DFT results

Q: What does r2SCAN + spin-orbit coupling give for hexagonal niobium disilicide (crystal structure from r2SCAN)?
A: The ρλ along the a axis at constant λ is 20.2 ×10⁻¹⁶ Ω m², the (ρ₀λ)_c, constant mean free path is 20.1 ×10⁻¹⁶ Ω m² and the resistivity times electron mean free path (same λ for all states, from the directional mean of the conductivity) is 20.2 ×10⁻¹⁶ Ω m².

Q: What does transition-state theory on optB88-vdW//r2SCAN+rVV10 give for bis(cyclopentadienyl)ruthenium adsorbed on a full inhibitor layer of 3-hexyne (bound by hexyne → C6H9* + ½ H2; 2.8 per nm²), less one molecule per cell, on bare TiN(100) surface (10 Pa gas pressure, 1.78 nm² cell) (remark: not checked against measurements; with estimated vibrations)?
A: The log10 of the equilibrium fractional coverage by the intact molecule at 250 °C, ignoring reactions is -3.2.

Q: What does transition-state theory on rev-vdW-DF2//r2SCAN+rVV10 give for the reaction O-H* + MoO2Cl2 → O-MoO2Cl* + HCl at a full inhibitor layer of (dimethylamino)trimethylsilane (bound by SiMe3(NMe2) + H* → SiC3H9* + C2H7N; 2.7 per nm²) on amorphous MoO3 with 4.1 OH per nm² (a model of molybdenum's native oxide) (1.46 nm² cell, gas at 10 Pa) (remark: not checked against measurements; a surface atom is drawn up, over an unknown barrier; from a constrained structure, not a true saddle; one patch of a glass that a learned potential made; the products lie above the transition state; with estimated vibrations)?
A: The log10 of the site-normalised net rate (s⁻¹) at 250 °C, parallel reactions not considered is -1.0, the log10 of the site-normalised net rate (s⁻¹) at 400 °C, parallel reactions not considered is -1.0 and the log10 of the site-normalised net rate (s⁻¹) at 550 °C, parallel reactions not considered is -1.0.

Task: estimate the scalar-relativistic ωB97M-V result for the N–Ir pair (neutral atoms, isolated) (lowest-lying state found, measured from the free-atom dissociation limit) (remark: not checked against measurements).
Answer: pair potential V(r) at r = 0.2 Å 8446.4 eV, pair potential V(r) at r = 0.25 Å 5192.0 eV, pair potential V(r) at r = 0.3 Å 3382.2 eV, pair potential V(r) at r = 0.35 Å 2265.6 eV, pair potential V(r) at r = 0.4 Å 1564.6 eV and pair potential V(r) at r = 0.45 Å 1113.8 eV

Task: estimate the r2SCAN+rVV10//rev-vdW-DF2 result for delta′-NbN (P63/mmc) (remark: not checked against measurements).
Answer: formation energy per atom -1.39 eV atom⁻¹
In the lab, NbN (phase not stated) shows a formation enthalpy of -56.2 kcal/mol, or -1.22 eV/atom (298 K).

Task: estimate the optB88-vdW on rev-vdW-DF2 geometries result for an ordered monolayer of the thiol C18H38S (R-SH → RS* + H*, R = octadecyl, H* on a surface anion) on bare monoclinic HfO2(001) (3.79 molecules per nm², 1 per cell) (remark: not checked against measurements).
Answer: grafting energy per molecule from the vapour onto the ungrafted surface (favourable when negative) -3.64 eV

Q: What does harmonic transition-state theory on rev-vdW-DF2 give for the reaction Co(acac)2* + H* → Co(acac)* + Hacac* on Co/Si-terminated CoSi(100) (Hacac: acetylacetone (enol), acac: acetylacetonate) (remark: this method missed its lab check on barriers; DFT didn't follow the whole path)?
A: The log10(k_f/s⁻¹) at 200 °C, per site at unit coverages is 0.0, the log10(k_f/s⁻¹) at 300 °C, per site at unit coverages is 2.5, the log10(k_f/s⁻¹) at 400 °C, per site at unit coverages is 4.3 and the log10 of the backward rate constant in site⁻¹ s⁻¹ at 300 °C and unit coverages is 0.9.

Task: estimate the DFT (LDA) result for bilayer H-MoSTe (top, S-Mo-Te upward)/WSe2 (bottom) with stacking order AbA CbC (stacking written from the bottom layer up, anion sites capitalized, lattice mismatch fully accommodated by strain) (remark: not checked against measurements).
Answer: relative energy with respect to AbA BaB stacking 17.03 meV per unit cell, interlayer spacing d (between the facing atomic planes) 2.956 Å, potential step ΔV (upper minus lower vacuum) 1238.9 mV, interlayer shear frequency ω_S in the rigid-layer model 15.7 cm^-1 and rigid-layer breathing mode frequency 25.5 cm^-1

Task: estimate the RPBE-D3//r2SCAN+rVV10 result for HF adsorbed on OH-terminated amorphous Ta2O5 (4.7 OH nm⁻²) (molecularly adsorbed at 0.79 per nm²) (remark: not checked against measurements; one small patch, and a learned potential made the glass; the surface is metastable, as it has a lower form).
Answer: binding energy to the surface (negative if bound) -0.80 eV

Task: estimate the harmonic transition-state theory on optB88-vdW//rev-vdW-DF2 result for the surface reaction MoCl4(ads) + H(ads) → MoCl3(ads) + HCl(ads) on Mo(110) bearing 10.7 preadsorbed H per nm² (A = 1.12 nm²) (remark: the same calculation in rev-vdW-DF2 missed its lab check on clean surfaces' barriers; it may split as it lands; the barrier may be too high, as the path starts above the reactants' lowest state; only an estimate, as no saddle converged; may be too fast, as any rise to the separated fragments isn't counted).
Answer: log10(k_f/s⁻¹) at 200 °C, per site at unit coverages -13.8, log10(k_f/s⁻¹) at 300 °C, per site at unit coverages -8.9 and log10(k_f/s⁻¹) at 400 °C, per site at unit coverages -5.5

Q: What does DFT-PBEsol give for cubic zinc-blende AlN with 25% of the cations substituted by Gd (cell and ions relaxed to zero stress, single Al36Gd12N48 SQS cell) (remark: the same calculation in HSE06 missed its lab check; 4f levels left out)?
A: The theoretical E_g (counting any defect levels) is 2.62 eV.

Q: What does RPBE//r2SCAN+rVV10 give for 1L-MoS2 after S → F exchange of 11.5 S per nm² (cell area 1.40 nm²)?
A: The shift of the vacuum level from the unmodified surface, relative to the potential deep in the slab is -0.49 eV.

Q: What does r2SCAN+rVV10 give for the reaction HfCp2Cl2 → Hf(C5H5)2Cl* + Cl* (HfCp2Cl2 = dichlorobis(cyclopentadienyl)hafnium) at a full inhibitor layer of butanethiol (bound by BuSH → C4H9S* + ½ H2; 6.1 per nm²), less one molecule per cell, on clean (111) surface of copper (supercell area of 1.48 nm²) (remark: a surface atom is drawn up, over an unknown barrier; an unconfirmed saddle; its electronic state is in doubt; the inhibitors move aside, over an unknown barrier)?
A: The reacting Hf–Cl bond distance at the saddle point is 3.67 Å and the reacting Cl–Cu bond distance at the saddle point is 2.29 Å.

Task: estimate the r2SCAN+rVV10 result for the reaction NH3(g) + CH3* → NH2* + CH4(g) (exchange with a surface group; the molecule's H atom bonds to the surface group's C atom, and the rest of the molecule stays on the surface) at a surface Ga atom on otherwise clean GaN(10-10), strained by −3.0% in its plane (a neighbouring N bears H, 1.24 nm² cell) (remark: not checked against measurements).
Answer: energy of adsorption before reaction, with negative values for bound states -1.77 eV, reaction energy ΔE, separated reactants → separated products -0.79 eV, energy of the adsorbed products relative to the separated reactants, before desorption -1.06 eV and energy required to desorb the gaseous product 0.27 eV

Task: estimate the DFT-HSE06 result for V_O in amorphous In-Zn-O (In:Zn = 1:1 at. ratio) (remark: a learned potential made the glass; probably too shallow; leaves out levels buried in the valence band; some of its traps are shallow in r2SCAN, and may ionise in a larger cell).
Answer: scatter (standard deviation) over sites of the occupied Kohn-Sham defect level, q = 0 0.37 eV

Q: What does PBEsol on HSE06 geometries give for a pair made of a substitutional fluorine impurity at the oxygen site and a substitutional phosphorus impurity at the silicon site (F(O)–P(Si)) in alpha-quartz silicon dioxide (charge +1, spin 1/2, about C1 symmetry, nucleus: F with 1 Si at 1.59 Å, part of the defect, 2.87 Å from the atom with the most spin) (remark: this charge is never the stable one)?
A: The Voronoi spin population of the atom is 0.002 electrons.